First-principles data

| crystal | system | theory | remark | I_IR per cell (E ⊥ surface) [km/mol] |
|---|---|---|---|---|
| (101) surface of α-cristobalite SiO2 with 4.9 Q³ silanols/nm² | band of the rock of CH3 bonded to Al (5 modes per cell) at the reacting site after the step O-SiMe3* + Al2Me6 → O-Al2Me5* + SiMe4 (earlier: SiMe3(NMe2) binds at O-H and loses NMe2 as HNMe2), in-plane cell area of 1.6 nm² | GGA-PBEsol | not checked against measurements; the product may have lower forms; less sure, as it couples to atoms that were held | 15 |